DFT results

Si vacancy with added 3 H near the interface of SiO2 on Si(001) (model 3), distance from interface 1 into the Si: 3.4 Å; HSE (remark: one site in one model; this method missed its lab check); energy of the +1/0 charge transition level above the valence-band maximum of silicon: 0.05 eV; energy of the 0/-1 charge transition level above the valence-band maximum of silicon: 0.85 eV